Calculated properties

| Crystal | System | Theory | Remark | Result |
|---|---|---|---|---|
| monoclinic HfO₂(001) (aminated, bridging NH₂: 3.8 nm⁻², bridging OH: 3.8 nm⁻²) | MoOCl4 adsorbed, supercell area of 1.06 nm² | r²SCAN+rVV10 | the slab has a lower form | supercell dipole moment change due to adsorption, positive when the positive end points to the vacuum -0.72 e Å; ΔZPE for adsorption 0.03 eV; harmonic-limit adsorption entropy at 250 °C, 1 bar -195 J/(mol K) |
| bare W(110) surface | Hf(NO3)4 adsorbed on a full inhibitor layer of butanethiol (bound by BuSH → C4H9S* + ½ H2; 6.1 per nm²), supercell area of 1.48 nm² | rev-vdW-DF2//r²SCAN+rVV10 | not checked against measurements; the adsorbed precursor is ionized, so this holds only at about one per cell | adsorption energy for molecular (undissociated) adsorption, negative if favorable -0.83 eV |
| Ru(0001), with a quarter layer of O in hcp hollows (2×2) | reaction Ru(tmm)(CO)3 → Ru(tmm)(CO)2* + CO* (Ru(tmm)(CO)3 = tricarbonyl(trimethylenemethane)ruthenium) at a full inhibitor layer of aniline (bound by aniline → C6H6N* + ½ H2; 4.0 per nm²), less one molecule per cell,, 1.76 nm² cell, gas at 10 Pa | transition-state theory on optB88-vdW//r²SCAN+rVV10 | not checked against measurements; a higher saddle may lie on the way; from a constrained structure, not a true saddle; the top may be a constrained point on the way into the layer; with estimated vibrations | E_a(from adsorbed state, 250 °C) in the Arrhenius rate law 0.73 eV; decadic logarithm of the rate coefficient in s⁻¹ for reaction out of the adsorbed state at 250 °C 2.9; log10 k_r (reverse reaction, k_r in s⁻¹) at 250 °C 7.3; log10 of the site-normalized forward reaction rate in s⁻¹ at 250 °C, treating the reaction as irreversible -0.6 |
| amorphous SiO2 with 4.1 OH per nm² | MoO2Cl2 adsorbed on a full inhibitor layer of (dimethylamino)dimethyl(octyl)silane (bound by SiMe2(nOct)(NMe2) + H* → SiC10H23* + C2H7N; 2.8 per nm²), less one molecule per cell,, 1.45 nm² cell | r²SCAN+rVV10 | not checked against measurements; one patch of a glass that a learned potential made; the reference layer relaxed to a lower form; the slab has a lower form | adsorption energy for molecular (undissociated) adsorption, negative if favorable -0.62 eV |
| bare TiN(100) | reaction RuCpEt(CO)2 → Ru(C5H5)Et(CO)* + CO* (RuCpEt(CO)2 = dicarbonyl(cyclopentadienyl)(ethyl)ruthenium) at a full inhibitor layer of butanethiol (bound by BuSH → C4H9S* + ½ H2; 5.6 per nm²), less one molecule per cell,, 1.78 nm² cell | optB88-vdW//r²SCAN+rVV10 | not checked against measurements; a higher saddle may lie on the way; a spectator ligand has slipped on or left its metal; an unconfirmed saddle; its electronic state is in doubt; the inhibitors move aside, over an unknown barrier; the reference layer relaxed to a lower form | E_a from the adsorbed state 2.96 eV |
| bare Cu(111) surface | reaction HfCp2Me2 → HfC11H13* + CH3* (HfCp2Me2 = bis(cyclopentadienyl)dimethylhafnium) at a full inhibitor layer of butanethiol (bound by BuSH → C4H9S* + ½ H2; 6.1 per nm²), cell footprint 1.48 nm², gas pressure set to 10 Pa | transition-state theory on r²SCAN+rVV10 | not checked against measurements; a surface atom is drawn up, over an unknown barrier; from a constrained structure, not a true saddle; its electronic state is in doubt; with estimated vibrations | lg(A/s⁻¹) for the forward reaction of the adsorbed reactant, T = 250 °C 12.0 |
| disordered RuO2 layer on Ru(0001), with 3.8 OH per nm² (a model of ruthenium's native oxide) | MoCl5 adsorbed on a full inhibitor layer of aniline (bound by aniline + OH* → C6H6N* + H2O; 3.8 per nm²), less one molecule per cell,, 1.57 nm² cell | transition-state theory on r²SCAN+rVV10 | not checked against measurements; one patch of a glass that a learned potential made; with estimated vibrations | Arrhenius parameter E_a of molecular desorption at 400 °C 1.56 eV; log10(ν_des / s⁻¹) for desorption of the intact molecule at 400 °C 19.0; log10 of the rate coefficient for molecular desorption in s⁻¹ at 250 °C 3.9; log10 of the rate coefficient for molecular desorption in s⁻¹ at 400 °C 7.3; log10 of the rate coefficient for molecular desorption in s⁻¹ at 550 °C 9.4 |